DFT results

Compound	Symmetry	System	Theory	Remark	Result
Ni2Si	Pnma	Zr migration by the vacancy mechanism, on Ni's site, paired with a vacancy of Ni, axes b < a < c	PBEsol on r2SCAN geometries	the same calculation in r2SCAN missed its lab check; an upper bound	activation energy of diffusion at a fixed vacancy concentration 1.39 eV
α-cristobalite SiO2(101) with 4.9 single silanols per nm²	-	C atom (in C10H24N3O3W; bonded to 3 H and N) of the adsorbed product of the step O-W(NtBu)2(NMe2)* + O3 → O-W(NtBu)2(NMeCH2-OOOH)* (earlier: W(NtBu)2(NMe2)2 binds at O-H and loses NMe2 as HNMe2), coverage 0.61 per nm²	PBEsol ΔSCF on r2SCAN+rVV10 geometries	its lab check passed, but had no case like this; the product may have lower forms	core-level C 1s binding energy (from the vacuum level of the adsorbate-free surface, calibrated to one measured line) 291.17 eV
adsorbate-free CoO(100)	-	reaction CoCl2(NH3)2* + 2 H* (on O) → Co vacancy holding 2 H + CoCl2(NH3)2(g) at a top Co atom (originally bonded to 5 O), 1.42 nm² surface cell	RPBE//r2SCAN+rVV10	not checked against measurements; a structure isn't fully relaxed; another spin state is close in energy	desorption energy of the etch product 0.40 eV
reaction Hf(CH3)2Cp2* + H* → Hf(CH3)Cp2* + CH4* on Si-terminated HfSi(210) (axes b < c < a)	-	-	RPBE//rev-vdW-DF2	the saddle is only one stage's, and another may be higher; DFT didn't follow the whole path	activation barrier from the separately adsorbed reactants 1.51 eV
OZn	-	Vac(O)–S(O) complex, net magnetization 0 μB (q = +2), 1 μB (q = +1), metastable geometry for q = +1	HISS	one charge is never the lowest (negative U); such values missed their lab check	relaxation energy (charge +2, from the geometry of charge +1) 1.36 eV; Huang Rhys factor (charge +2, from the geometry of charge +1) 81; effective phonon energy (charge +2, along the +2/+1 configuration coordinate) 15 meV; effective phonon energy (charge +1, along the +2/+1 configuration coordinate) 16 meV; emission width at 0 K (hole capture at charge +1) 0.43 eV
3C-CSi	-	N(C)–C(Si) complex, S = 1/2 defect in 3C, Q = 0, ~C_3v	DD-PBE0 on HSE06 geometries	-	net spin on all the C atoms 0.55 electrons; net spin on all the N atoms 0.01 electrons; net spin on all the Si atoms 0.44 electrons
TeZn	-	Vac(Te), spin-polarized, total moment 1 μB at charge state +1 and 0 μB at charge state 0	DD-r2SCAN	one charge is never the lowest (negative U); such values missed their lab check	vertical emission energy if radiative (electron capture at charge +1) 0.43 eV; vertical photoionization energy (hole release from charge +1) 2.06 eV
bare anatase TiO2(101)	-	F atom (bonded to C; one of 7 alike) of intact adsorbed octafluorocyclobutane, coverage 0.86 per nm²	PBEsol ΔSCF on r2SCAN+rVV10 geometries	not checked against measurements	core-level F 1s binding-energy shift (relative to F bonded to C in gaseous C4F8) -0.57 eV
α-Al2O3	R-3c	Au on Al's site, net spin 1 μB at charge -1 and 0 μB at charge -2	DD-r2SCAN	such barriers missed their lab check, and real ones can be far lower	classical capture barrier from the configuration-coordinate curves (electron capture at charge -1) 1.76 eV; Marcus capture barrier (electron capture at charge -1) 1.55 eV; Marcus capture barrier (hole capture at charge -2) 1.69 eV
β-Ga₂O₃	C2/m, No. 12	Li(Ga)–Al(Ga) complex, charge -1, spin 1/2, on the Ga site with 4 O at a mean 1.84 Å and the Ga site with 6 O at a mean 2.00 Å, about C1 symmetry, nucleus: O with 2 Ga at 2.01 Å and 1 Li at 2.05 Å, with the most spin	r2SCAN on HSE06 geometries	-	quadrupole coupling eQVzz/h of ¹⁷O -12.7 MHz; net spin on the atom (in its Voronoi cell) 0.825 electrons
reaction RhCp(CO)2* → RhCp(CO)* + CO* on Rh(111)	-	-	harmonic transition-state theory on r2SCAN+rVV10//rev-vdW-DF2	the same calculation in rev-vdW-DF2 missed its lab check on barriers; an adsorbate's ring lies on the surface, and has nearly left its metal; it probably has a faster way to split; the slab's lower magnetic state isn't used	log10 of the backward rate constant in s⁻¹ (300 °C, per site at unit coverages) 5.9
6-atom Bi cluster on the bare GaAs(110) surface	-	most stable structure located, not reacted with the substrate	r2SCAN+rVV10	this method missed its lab check	binding energy per atom against isolated adatoms (positive if bound) 0.82 eV; energy to detach one atom as an isolated adatom 1.30 eV; binding energy per atom against free atoms (positive if bound) 2.59 eV; energy to split into adsorbed clusters of 4 and 2 atoms 1.09 eV; energy to split into adsorbed clusters of 3 and 3 atoms 1.80 eV
isolated Ti adatom at the B-type step (triangular microfacet) on Ag(111)	-	-	RPBE	the same calculation in r2SCAN+rVV10 missed its lab check on metal adatoms; the adatom is metastable, as it's lower once it enters or rearranges the surface	adsorption energy at the step's foot, from the free atom (negative if bound) -2.961 eV
electrode reaction [MoO₂F(OH)(H₂O)₂](aq) + e⁻ → [MoOF(OH)₃(H₂O)]⁻(aq)	-	-	r2SCAN-D4/SMD//B3LYP-D4 with 12 explicit outer waters	the method's mean absolute error on like measurements is 0.30 V	standard reduction potential vs SHE -0.39 V
InP:Sb (F-43m, [Sb] = 1.2×10²¹ cm⁻³, 6.25% of the P sublattice)	-	ordered doping with neutral centers, lattice parameters constrained to undoped r2SCAN+rVV10 values, excluding spin-orbit coupling	TASK on r2SCAN geometries	not checked against measurements	number of free carriers per dopant in the host's bands 0.00
a-MgAl₂O₄	-	one H2 molecule, at the minimum-energy site of one simulation cell, centre 2.37 Å from the closest atom of the guest-free glass, closest contact H···O = 2.31 Å	r2SCAN on r2SCAN+rVV10 geometries	not checked against measurements; a learned potential made the glass	solution energy (from the free gas, negative if bound) 0.41 eV